Simulation summary

compound; system; theory; remark; log10 of the equilibrium fractional coverage by the intact molecule, ignoring reactions (250 °C)
a-SiO2 (4.1 OH/nm²); "Mo(CO)6 adsorbed on a full inhibitor layer of bis(dimethylamino)dimethylsilane (bound by SiMe2(NMe2)2 + H* → SiC4H12N* + C2H7N; 2.1 per nm²), less one molecule per cell,, 1.45 nm² periodic slab, gas held at 10 Pa"; transition-state theory on rev-vdW-DF2//r2SCAN+rVV10; "not checked against measurements; one patch of a glass that a learned potential made; the reference layer relaxed to a lower form; the slab has a lower form; with estimated vibrations"; -8.6
clean (110) facet of W; "bis(acetylacetonato)dioxomolybdenum adsorbed on a full inhibitor layer of aniline (bound by aniline → C6H6N* + ½ H2; 2.0 per nm²), 1.48 nm² periodic slab, gas held at 10 Pa"; transition-state theory on r2SCAN+rVV10; "not checked against measurements; with estimated vibrations"; 0.0
clean (0001) facet of Ru; "RuO4 adsorbed on a full inhibitor layer of acetylacetone (enol) (bound by Hacac → C5H7O2* + ½ H2; 2.5 per nm²), 1.57 nm² periodic slab, gas held at 10 Pa"; transition-state theory on rev-vdW-DF2//r2SCAN+rVV10; "not checked against measurements; its electronic state is in doubt; with estimated vibrations"; -0.3
a-HfO2 (6.7 OH/nm²); butyltrihydroxysilane adsorbed, 1.19 nm² periodic slab, gas held at 10 Pa; transition-state theory on r2SCAN+rVV10; "not checked against measurements; one patch of a glass that a learned potential made"; 0.0
amorphous Si3N4 with 4.3 NH2 and 4.3 NH per nm², carrying the product of Ru(tmm)(CO)3 → Ru(tmm)(CO)2* + CO; H2 adsorbed, 1.16 nm² periodic slab, gas held at 10 Pa; transition-state theory on r2SCAN+rVV10; "not checked against measurements; one patch of a glass that a learned potential made; the slab has a lower form"; -7.9
a-Al2O3 (7.2 OH/nm²); tetrakis(ethylmethylamido)hafnium adsorbed, 2.22 nm² periodic slab, gas held at 10 Pa; transition-state theory on optB88-vdW//r2SCAN+rVV10; "not checked against measurements; includes a surface proton's move; one patch of a glass that a learned potential made; the slab has a lower form"; -2.8
bare TiN(100) surface; (3-aminopropyl)triethoxysilane adsorbed, 1.16 nm² periodic slab, gas held at 10 Pa; transition-state theory on rev-vdW-DF2//r2SCAN+rVV10; "not checked against measurements; crowded by its periodic images"; 0.0